DFT results

With r2SCAN+rVV10 with HSE06 band edges, we obtain for interstitial Bi in Bi2BaO4 (C2/m) (growth conditions giving the lowest defect formation energy) (remark: further charges may be stable) a formation energy for EF in the middle of the band gap of 2.33 eV.